Computed values

At the DFT-r2SCAN level, Hf$_{2}$Au/ZnS (001) shows a γ$_{int}$ of -0.17 J/m2.
At the r²SCAN+rVV10 level, La$_{2}$Zr$_{2}$O$_{7}$ (110) on top of NiSi$_{2}$ (110) (remark: an idealized interface; this method failed its lab check) shows an inverse interfacial capacitance density in the optical limit of 4.8 m²/F and an added EOT (electronic response only) of 1.6 Å.
According to r²SCAN+rVV10, Bi$_{2}$Te$_{2}$Se (0001) on top of MgAl$_{2}$Se$_{4}$ (0001) has a work of separation of 0.19 J/m2, a closest atomic contact across the interface of 3.79 Å and an interfacial dipole of 0.07 eV.
According to r²SCAN+rVV10, Pbca PdSe2(001) on P63/mmc Sc2O2S(0001) has a work of separation of 0.40 J/m2, a closest atomic contact across the interface of 2.96 Å and an interfacial dipole of -0.14 eV.
According to DFT-r2SCAN, crystalline TiAlC2 on amorphous ZrO2 (remark: a learned potential made the glass; this method failed its lab check) has a WF_eff of 3.788 eV.
At the r²SCAN with hybrid band edges level, a TaYO$_{4}$/Si gate stack (remark: a learned potential made the glass; this method failed its lab check) shows an electron injection barrier of 1.166 eV and a hole injection barrier of 3.645 eV.
According to r²SCAN+rVV10, Sc$_{2}$O$_{2}$S (0001) on top of PbSe (100) has a work of separation of 0.48 J/m2, a closest atomic contact across the interface of 2.67 Å and an interfacial dipole of 0.04 eV.
According to HSE06 + SOC, In0.125Al0.875N/In0.0625Ga0.9375N on GaN(10−10) (remark: this method failed a lab check: barrier for holes) has a VBO (In$_{0.125}$Al$_{0.875}$N − In$_{0.0625}$Ga$_{0.9375}$N) of -0.492 eV.
At the r²SCAN+rVV10 level, MgAl$_{2}$C$_{2}$ (0001) on top of ZnTe (110) shows a work of separation of 0.55 J/m2, a closest atomic contact across the interface of 2.12 Å and an interfacial dipole of -0.87 eV.
At the r²SCAN with HSE06 band edges level, a crystalline Nb$_{3}$MoN$_{4}$ gate on HfO$_{2}$, interfacial oxygen 7 nm⁻² (remark: a learned potential made the glass; doubtful) shows a Φ$_{Bp}$ of 2.554 eV.
According to r²SCAN+rVV10, TlInSe$_{2}$ (100) on top of MnTe (10$\bar{1}$0) has a work of separation of 0.21 J/m2, a closest atomic contact across the interface of 2.59 Å and an interfacial dipole of -0.20 eV.
At the dielectric-dependent PBE0 level, amorphous Ga0.8Si0.2O1.16N0.29 on GaAs (remark: a learned potential made the glass; this method failed its lab check) shows a calculated gate dielectric bandgap of 4.349 eV.
According to DFT-r2SCAN, Zn/CdZnTe$_{2}$ (110) has a γ$_{int}$ of 0.49 J/m2.
According to DFT-r2SCAN, a crystalline Ir gate on HfSiO$_{4}$, interfacial oxygen 4.5 nm⁻² (remark: a learned potential made the glass) has a work function of the metal surface exposed by separating the interface of 5.998 eV and a work per unit area to separate the interface without relaxation of 0.891 J/m2.
According to r²SCAN+rVV10, Pm-3m SrMnO3(111) on R-3m Ba3P2O8(0001) has a work of separation of 1.09 J/m2, a closest atomic contact across the interface of 2.64 Å and an interfacial dipole of 0.38 eV.
According to r²SCAN+rVV10, V (110)/polar orthorhombic hafnia-type ZrO$_{2}$ (210) (remark: this method failed a lab check: a work of adhesion's change between two substrates) has a work of separation of 2.17 J/m2, an interfacial work of adhesion (bounded above by 2γ of the metal) of 2.17 J/m2 and a contact angle (CA) of 105 degrees.
At the r²SCAN+rVV10 level, Be (0001)/LiYF$_{4}$ (112) shows an equilibrium interface separation d$_{eq}$ of 1.99 Å.
At the r²SCAN+rVV10 with HSE06 band edges level, Ca$_{2}$V$_{2}$O$_{7}$ (101) on top of Rb$_{2}$PbCl$_{6}$ (100) shows a VBO (Ca$_{2}$V$_{2}$O$_{7}$ − Rb$_{2}$PbCl$_{6}$) of 0.26 eV and a CBO (Ca$_{2}$V$_{2}$O$_{7}$ − Rb$_{2}$PbCl$_{6}$) of 2.49 eV.
According to r²SCAN with HSE06 band edges, ScRh$_{3}$/SiGe (001) (remark: this method failed its lab check) has a Φ$_{Bn}$ of 0.76 eV and a Φ$_{Bp}$ of 0.27 eV.
According to r²SCAN+rVV10, Fm-3m Co(100) on I4mm BaSrTi2O6(110) [perovskite (100)] has a closest atomic contact across the interface of 1.96 Å and an interfacial dipole of 0.07 eV.
At the r²SCAN with HSE06 band edges level, Ni$_{2}$Si/BAs (110) (remark: this method failed a lab check: a barrier's change between two contacts on one III–V crystal; this method failed a lab check: a barrier's change between two nitrides or other such compounds on Si or Ge) shows a Φ$_{Bn}$ of 1.35 eV and a Φ$_{Bp}$ of 0.41 eV.
At the r²SCAN+rVV10 level, R-3 TiNb3O6(10-11) on Pm-3m LaAlO3(110) shows a work of separation of 1.99 J/m2, a closest atomic contact across the interface of 1.81 Å and an interfacial dipole of 0.08 eV.
At the r²SCAN+rVV10 with HSE06 band edges level, R-3m Th3N4(0001) on P4/nmm ThOS(001) shows a VBO (Th$_{3}$N$_{4}$ − ThOS) of 1.39 eV and a CBO (Th$_{3}$N$_{4}$ − ThOS) of 1.78 eV.
According to r²SCAN+rVV10, Ta (110) on top of Zn$_{2}$SiO$_{4}$ (21$\bar{3}$1) (remark: this method failed a lab check: work of separation) has a work of separation of 2.57 J/m2.